First-principles data

- Fe$_3$Ni (P6$_3$/mmc): DFT-r2SCAN atomic volume 11.8 Å³ per atom
- Mn$_3$MoO$_6$ (R-3): DFT-r2SCAN bulk modulus B$_0$ 134 GPa